{"formula": "CoFe", "sg": "R-3m, #166", "experimental value": "CoFe (Pm-3m): saturation moment per atom = 2.5 μB (0 K)", "xc": "DFT-PBEsol", "remark": "doubtful", "net moment [μB/atom]": 2.1}
{"formula": "rutile O2V", "case": "ε_[001] = -2.4%, uniaxial", "xc": "DFT-PBEsol", "net moment [μB/atom]": 0.3}